Calculated properties

| formula | symmetry | functional | result |
|---|---|---|---|
| Y2Cu3Au | Fmmm | DFT-r2SCAN | Drude plasma frequency 4.78 eV; root-mean-square Fermi velocity 5.72 ×10⁵ m/s; λ × ρ_0 13.4 ×10⁻¹⁶ Ω m²; minimum plasma energy ħω_p 3.91 eV; ω_p,max 5.32 eV; ρλ along the most favorable axis 11.6 ×10⁻¹⁶ Ω m² |
| tetragonal Ba4Zn3 | I4/mmm | r2SCAN+rVV10 | minimum Ba–Zn interatomic distance 3.19 angstrom |
| triclinic C30H18N10PtS6 | P-1 | r2SCAN+rVV10 | minimum N–H interatomic distance 1.03 angstrom; minimum C–H interatomic distance 1.08 angstrom; minimum C–N interatomic distance 1.17 angstrom; distance between nearest carbon atoms 1.36 angstrom; minimum C–S interatomic distance 1.66 angstrom; minimum Pt–S interatomic distance 2.39 angstrom |
| Zn3InGaO6 | Cm | DFT-r2SCAN | elastic modulus c46 4.5 GPa |